Computed values

(001) HgCd(SH)SCl surface (P2_1/m) by HSE06, as a correction to r2SCAN+rVV10 -> ionisation energy by HSE06 at the most stable face 6.28 eV, electron affinity by HSE06 4.06 eV
HgHSF (P21/m), (100) surface by HSE06, as a correction to r2SCAN+rVV10 -> ionisation energy by HSE06 at the most stable face 7.07 eV, electron affinity by HSE06 3.26 eV
CdZn3(SeH)Se3Cl (P21/m), (001) surface by HSE06, as a correction to r2SCAN+rVV10 (remark: about 1.1 eV less on a face of like energy) -> ionisation energy by HSE06 at the most stable face 7.19 eV, electron affinity by HSE06 4.58 eV
(110) Zr2FeNiSb2 surface (I-42d) by HSE06, as a correction to r2SCAN+rVV10 -> ionisation energy by HSE06 at the most stable face 4.20 eV, electron affinity by HSE06 3.25 eV
(001) CsLaTh2O6 surface (P2_1/m) by HSE06, as a correction to r2SCAN -> ionisation energy by HSE06 at the most stable face 2.75 eV, electron affinity by HSE06 -1.71 eV
(0001) TlTaWMoSe6 surface (P-6) by HSE06, as a correction to r2SCAN+rVV10 -> ionisation energy by HSE06 at the most stable face 3.82 eV, electron affinity by HSE06 2.54 eV
(101) RbBa2BiO surface (P4/mmm) by HSE06, as a correction to r2SCAN+rVV10 (remark: about 0.6 eV more on a face of like energy) -> ionisation energy by HSE06 at the most stable face 1.60 eV, electron affinity by HSE06 1.08 eV
(0001) Rb3DySc2O6 surface (P6_3/mcm) by HSE06, as a correction to r2SCAN (remark: 4f levels left out) -> ionisation energy by HSE06 at the most stable face 1.73 eV, electron affinity by HSE06 -3.40 eV
(100) Sc3AsS3 surface (I4_132) by HSE06, as a correction to r2SCAN+rVV10 -> ionisation energy by HSE06 at the most stable face 5.15 eV, electron affinity by HSE06 4.38 eV
(010) Cd5(SH)2S3BrCl surface (Cmc2_1) by HSE06, as a correction to r2SCAN+rVV10 -> ionisation energy by HSE06 at the most stable face 6.81 eV, electron affinity by HSE06 3.92 eV
(001) HgIn2SiSe4S2 surface (P-4) by HSE06, as a correction to r2SCAN+rVV10 -> ionisation energy by HSE06 at the most stable face 6.75 eV, electron affinity by HSE06 5.12 eV
(001) PbThO3 surface (P4/nmm) by HSE06, as a correction to r2SCAN -> ionisation energy by HSE06 at the most stable face 5.13 eV, electron affinity by HSE06 1.94 eV
(001) I-copper tungsten sulfide surface by HSE06, as a correction to r2SCAN+rVV10 -> ionisation energy by HSE06 at the most stable face 6.32 eV, electron affinity by HSE06 3.97 eV